First-principles data

Task: estimate the DFT (PBEsol) result for tetragonal ZnFe₂MnN [P4/mmm] (ε_biax = -1% in the (110) plane).
Answer: volume 10 Å³ per atom

Task: estimate the DFT (r2SCAN) result for α-VBiPbO₅ ([001] axis strained by -1.5%, remaining dimensions unchanged).
Answer: mean distance to the nearest neighbour 1.900 Å, shortest distance from O to its first shell of neighbours 1.688 Å and longest distance from O to its first shell of neighbours 2.247 Å

Task: estimate the AM05 result for trigonal ScLiSTe [P3m1].
Answer: computed band gap 0.9 eV

Q: What does PBEsol+D3 give for cubic Zn₃Te₂Cl₂ [I2₁3]?
A: The computed smallest direct gap is 1.894 eV.

Task: estimate the DFT (PBEsol) result for orthorhombic Zn₄AuPtLa₂ [Amm2].
Answer: bulk modulus 90 GPa

Q: What does DFT-LDA give for orthorhombic AgKO₂ [Cmcm]?
A: The mean electronic relative permittivity is 4.119 and the long-wavelength refractive index (mean over directions) is 2.030.

Task: estimate the B3PW91 result for half-Heusler PtHfGe.
Answer: computed smallest direct gap 2.344 eV

Q: What does hybrid DFT (HSE06) give for Rb2AuCuSe2 [C2/m]?
A: The computed band gap is 2.4 eV.

Task: estimate the hybrid DFT (HSE06) result for orthorhombic Cu₃Sr₂O₅ [Cmmm] (remark: doubtful: it relaxed to a cell whose proportions differ from the given one's by over 8%).
Answer: density of states within about 0.2 eV of the Fermi level 0.127 states/eV per atom

Q: What does DFT (r2SCAN) give for monoclinic Ta₂AlScO₈ [P2/m]?
A: The computed band gap is 2.7 eV.

Q: What does DFT (r2SCAN) give for orthorhombic ZrSc₃N₄ [Cmmm]?
A: The phonon-limited resistivity at 300 K is 11 μΩ cm.

Q: What does DFT-LDA give for rhombohedral Ga₄BP₅ [R3m]?
A: The electron effective mass is 0.25 electron masses.

Task: estimate the DFT (r2SCAN) result for tetragonal Al₂MgGeN₄ [I-42m] (ε_biax = -1.5% in the (100) plane).
Answer: volume 11 Å³ per atom

Task: estimate the hybrid DFT (HSE06) result for monoclinic HfK₂Cl₂I₄ [C2/m] (-2.4% strain applied along the [001] axis).
Answer: computed smallest direct gap 2.978 eV

Task: estimate the DFT (r2SCAN) result for hexagonal Co₅Fe [P-62m].
Answer: lowest optical phonon at the zone centre (negative if imaginary) -245.6 cm⁻¹

Q: What does vdW-DF3-opt1 give for tetragonal Ru₃Sc₂Ta [P4/mmm]?
A: The volume is 16 Å³ per atom.

Q: What does rVV10 give for monoclinic Ni₄PtCo [P2/m]?
A: The density of states within about 0.4 eV of the Fermi level is 1.389 states/eV per atom, the spin polarisation near the Fermi level is -60.54 % and the largest spin moment on one atom is 1.721 μB.

Task: estimate the DFT (PBEsol) result for tetragonal Ga₂AuZr [P4/mmm].
Answer: formation energy -0.6 eV per atom

Task: estimate the DFT (PBEsol) result for Mg8SeTe7 [P3m1].
Answer: electron effective mass 0.23 electron masses

Q: What does hybrid DFT (HSE06) give for Ag2InBS4 [I-4] (+3% biaxial strain in the (001) plane, other dimensions held)?
A: The computed band gap is 2.0 eV.

Q: What does hybrid DFT (HSE06) give for W3Al4 [I4/mmm] (on the lattice of W3Si4)?
A: The density of states within about 0.2 eV of the Fermi level is 0.487 states/eV per atom.

Task: estimate the DFT (PBEsol) result for cubic Zn₃Au [Pm-3m] (in the unit cell of AuNi₃).
Answer: density of states within about 0.2 eV of the Fermi level 0.180 states/eV per atom and mean Fermi velocity 14.77 10⁵ m/s

Task: estimate the SOGGA result for LaAgMgAl4 [P4/mmm].
Answer: computed band gap 0.0 eV

Task: estimate the DFT (PBEsol) result for ZnTiO3 [Cmc21].
Answer: static dielectric constant 119
Measurements on ZnTiO3 (ilmenite, R-3) find a static permittivity of 19 (ceramic, microwave, 10 GHz).

Q: What does PET-OMAD-S (machine-learned potential) give for tetragonal CdPb₆S₇ [I4/mmm]?
A: The volume is 25 Å³ per atom.

Q: What does DFT (r2SCAN) give for monoclinic AuAsO₂ [P2₁/m] (remark: doubtful: it relaxed to a cell whose proportions differ from the given one's by over 8%)?
A: The volume is 16 Å³ per atom.

Q: What does hybrid DFT (HSE06) give for orthorhombic Pd₃S [Cmcm]?
A: The computed band gap is 0.0 eV.

Q: What does DFT (PBEsol) give for tetragonal Ga₅ZnY [P4/mmm]?
A: The elastic constant C33 is 109.6 GPa, the elastic constant C44 is 33.88 GPa, the Poisson's ratio (Hill average) is 0.321, the longitudinal speed of sound in a polycrystal is 4.089 km/s, the transverse speed of sound in a polycrystal is 2.098 km/s and the elastic Debye temperature is 264.8 K.

Q: What does DFT (PBEsol) give for tetragonal AgMgSr [P4/nmm]?
A: The elastic constant C33 is 43.04 GPa, the elastic constant C44 is 16.25 GPa, the Drude plasma energy (mean over directions) is 4.857 eV, the Drude plasma energy (in the basal plane) is 5.406 eV, the Drude plasma energy (along c) is 3.510 eV and the resistivity times mean free path, ρλ (mean over directions) is 13.98 10⁻¹⁶ Ω m².

Q: What does hybrid DFT (HSE06) give for TaNbSi2As2 [P4mm]?
A: The lowest optical phonon at the zone centre (negative if imaginary) is 95.78 cm⁻¹.

Q: What does DFT (r2SCAN) give for rhombohedral NaScSSe [R3m]?
A: The electron effective mass is 0.97 electron masses.

Task: estimate the DFT (PBEsol) result for monoclinic ordered Ba₀.₇₅Sr₀.₂₅IBr [Pm].
Answer: bulk modulus 30 GPa